{"compound": "β-Si3N4", "space_group": "P63/m", "system": "Ge on Si's site next to Ge on Si's site, net spin 1 μB at charge -1 and 0 μB at charge -2, in a metastable form at charge -2", "method": "r²SCAN", "remark": "one charge is never the lowest (negative U); this method missed its lab check", "transition level above valence band (-1/-2) [eV]": 4.47, "transition level below conduction band (-1/-2) [eV]": 0.52}